First-principles data

When a (001) slab of Ag2 Al1 Pd2 [I4/mmm] is calculated with r2SCAN, the surface energy is 0.99 J/m2.